DFT results

Within r2SCAN+rVV10, the reaction Si-N + H2 → Si-H + H-N of one molecule with one Si-N bond in SiOCN glass (H atomic fraction 11%, model stoichiometry Si40O40N18C10H14) (attack on Si with 2 O, 1 N and 1 C ligands, at one bond of length 1.73 Å selected for a low TS, leaving N bridging 3 Si at 107° and 135° relative to the bond) (remark: not checked against measurements; the glass is a bond-switching model) is found to have a pre-reactive complex energy relative to the separated reactants (free molecule and empty glass) of -0.12 eV.
The reaction Si-O + H2 → Si-H + H-O of one molecule with one Si-O bond in a-SiO2 (attack on the Si of an SiO4 unit at one 1.65 Å bond chosen for a low saddle point, leaving O shared by 2 Si with a bridging angle of 157°) was studied in r2SCAN on r2SCAN+rVV10 geometries (remark: not checked against measurements; a learned potential made the glass), where its pre-reactive complex energy relative to the separated reactants (free molecule and empty glass) equals 0.18 eV.
Within PBE0-D3(BJ) on r2SCAN+rVV10 geometries, the reaction Ta-O + NH3 → Ta-NH2 + H-O of one molecule with one Ta-O bond in a-Ta2O5 (attack on the Ta of an TaO6 unit at one 2.04 Å bond chosen for a low saddle point, leaving O shared by 2 Ta with a bridging angle of 110°) (remark: not checked against measurements; a learned potential made the glass; other bonds change too; the search is unsure in glasses with a metal) is found to have a pre-reactive complex energy relative to the separated reactants (free molecule and empty glass) of -0.47 eV.
The reaction Si-CH3 + NH3 → Si-NH2 + CH4 of one molecule with one Si-CH3 bond in amorphous porous organosilicate (SiCOH) with a 2:3 molar ratio of methyl groups to silicon (Si27C18O45H54 structural model) (at one 1.84 Å bond picked for a low transition state and for a low product, with the attacked Si bonded to 3 O and 1 C, and the leaving C to 3 H and 1 Si at angles of 111°, 111° and 111° to the bond) was studied in PBE0-D3(BJ) on r2SCAN+rVV10 geometries (remark: not checked against measurements; the glass is a bond-switching model), where its pre-reactive complex energy relative to the separated reactants (free molecule and empty glass) equals -0.38 eV.
The reaction Si-CH3 + H2O → Si-OH + CH4 of one molecule with one Si-CH3 bond in hydrogenated amorphous silicon carbonitride (SiCN:H) with 39% H (modelled as Si36N22C28H54) (at one 1.86 Å bond picked for a low transition state, with the attacked Si bonded to 3 N and 1 C, and the leaving C to 3 H and 1 Si at angles of 109°, 112° and 113° to the bond) was studied in PBE0-D3(BJ) on r2SCAN+rVV10 geometries (remark: not checked against measurements; the glass is a bond-switching model), where its pre-reactive complex energy relative to the separated reactants (free molecule and empty glass) equals -0.35 eV.
Within PBE0-D3(BJ) on r2SCAN+rVV10 geometries, the reaction Si-H + H2S → Si-SH + H2 of one molecule with one Si-H bond in amorphous silicon nitride with 20 at.% incorporated H (SiN:H, simulated as Si44N62H26) (single representative site, d(Si–H) = 1.48 Å, attacked Si coordination: 1 H + 3 N, leaving H coordination: 1 Si) (remark: not checked against measurements; the glass is a bond-switching model) is found to have a pre-reactive complex energy relative to the separated reactants (free molecule and empty glass) of 0.37 eV.
The reaction P=O + HF → P(F)-OH of one molecule with one P=O bond in BPSG (Si28B6P4O75 model, Si:B:P = 14:3:2) (at one 1.45 Å bond picked as typical, with the attacked P bonded to O at 1.45, O at 1.57, O at 1.57 and O at 1.58 Å, and the double bond's O to P at 1.45 Å, the 1st of 2 such) was studied in PBE0-D3(BJ) on r2SCAN+rVV10 geometries (remark: not checked against measurements; the glass is a bond-switching model), where its pre-reactive complex energy relative to the separated reactants (free molecule and empty glass) equals -0.60 eV.
The reaction P=O + H2O → P(OH)-OH of one molecule with one P=O bond in P-doped amorphous SiO2 (PSG) with eight Si atoms for every P atom (simulation cell Si32P4O74) (at one 1.45 Å bond picked for a low transition state and for a low product, with the attacked P bonded to 4 O, and the double bond's O to 1 P) was studied in rev-vdW-DF2 on r2SCAN+rVV10 geometries (remark: not checked against measurements; the glass is a bond-switching model), where its pre-reactive complex energy relative to the separated reactants (free molecule and empty glass) equals -0.23 eV.
The reaction Si-F + H2O → Si-OH + HF of one molecule with one Si-F bond in amorphous fluorinated silicon oxide (SiOF) with 7 at.% fluorine (simulation cell Si36F8O68) (at one 1.58 Å Si–F bond selected for a low product energy, attacked Si coordinated by 1 F and 3 O, leaving F by 1 Si) was studied in r2SCAN+rVV10 (remark: not checked against measurements; the glass is a bond-switching model), where its pre-reactive complex energy relative to the separated reactants (free molecule and empty glass) equals -0.57 eV.
Within rev-vdW-DF2 on r2SCAN+rVV10 geometries, the reaction Si-N + H2O → Si-OH + H-N of one molecule with one Si-N bond in SiBCN glass (H atomic fraction 8%, model stoichiometry Si28B24N54C8H10) (for a single typical 1.74 Å bond, target Si 4-fold coordinated by N, leaving N attached to 1 B and 2 Si at 116° and 121° to the bond) (remark: not checked against measurements; the glass is a bond-switching model; other bonds change too; this glass's gap and easiest reactions may be those of defects) is found to have a pre-reactive complex energy relative to the separated reactants (free molecule and empty glass) of 0.16 eV.
The reaction Si-CH3 + NH3 → Si-NH2 + CH4 of one molecule with one Si-CH3 bond in hydrogenated amorphous silicon-carbon alloy (a-SiC:H) with 42 at.% H (model composition Si40C44H60) (at one 1.87 Å bond picked for a low transition state, with the attacked Si bonded to 1 H and 3 C, and the leaving C to 3 H and 1 Si at angles of 107°, 112° and 114° to the bond) was studied in PBE0-D3(BJ) on r2SCAN+rVV10 geometries (remark: not checked against measurements; the glass is a bond-switching model), where its pre-reactive complex energy relative to the separated reactants (free molecule and empty glass) equals -0.07 eV.
The reaction Ge-S + H2O → Ge-OH + H-S of one molecule with one Ge-S bond in a-GeS2 (representative scissile bond of 2.23 Å, attacked Ge center 4-fold coordinated by S, departing S 2-fold by Ge with a bond angle of 109°) was studied in rev-vdW-DF2 on r2SCAN+rVV10 geometries (remark: not checked against measurements; a learned potential made the glass; other bonds change too), where its pre-reactive complex energy relative to the separated reactants (free molecule and empty glass) equals -0.19 eV.
The reaction Si-H + H2O → Si-OH + H2 of one molecule with one Si-H bond in a-Si:H with 10 at.% H (H12Si108 model) (at one 1.49 Å bond picked as typical, with the attacked Si bonded to H at 1.49, H at 1.49, Si at 2.34 and Si at 2.36 Å, and the leaving H to 1 Si) was studied in r2SCAN on r2SCAN+rVV10 geometries (remark: not checked against measurements; a learned potential made the glass; some cells of the glass have a lower form), where its pre-reactive complex energy relative to the separated reactants (free molecule and empty glass) equals 0.69 eV.
The reaction Si-O + HF → Si-F + H-O of one molecule with one Si-O bond in SiCO glass without hydrogen (carbon content 9 at.%, represented by Si42C10O64) (one bond selected for low ETS, r = 1.7 Å, θ(Si–O–Si) = 125°, nearest neighbors of attacked Si: 3 O and 1 C, of leaving O: 2 Si) was studied in rev-vdW-DF2 on r2SCAN+rVV10 geometries (remark: not checked against measurements; the glass is a bond-switching model), where its pre-reactive complex energy relative to the separated reactants (free molecule and empty glass) equals -0.34 eV.
The reaction Si-C + H2O → Si-OH + H-C of one molecule with one Si-C bond in CH2-bridged OSG (SiCOH) with CH2 at 25% of the bridging sites (modeled as Si32C16O48H32) (for one representative 1.87 Å Si–C bond, attacked Si coordinated by 2 O and 2 C, leaving C by 2 H and 2 Si, at 108°, 108° and 120° to the breaking bond) was studied in rev-vdW-DF2 on r2SCAN+rVV10 geometries (remark: not checked against measurements; the glass is a bond-switching model), where its pre-reactive complex energy relative to the separated reactants (free molecule and empty glass) equals -0.35 eV.
Within r2SCAN on r2SCAN+rVV10 geometries, the reaction Si-O + NH3 → Si-NH2 + H-O of one molecule with one Si-O bond in amorphous SiO_x network with stoichiometry x = 1.75 (represented by Si40O70) (attack on the Si of an SiO4 unit at one 1.63 Å bond chosen for a low saddle point, leaving O shared by 2 Si with a bridging angle of 140°) (remark: not checked against measurements; the glass is a bond-switching model) is found to have a pre-reactive complex energy relative to the separated reactants (free molecule and empty glass) of -0.40 eV.